formula  symmetry  functional  ΔEf [eV per atom]
TiSrF₅  C2/c  r²SCAN+rVV10  -3.93
TiCa₂GeO₆  Fm3̄m  r2SCAN meta-GGA  -2.94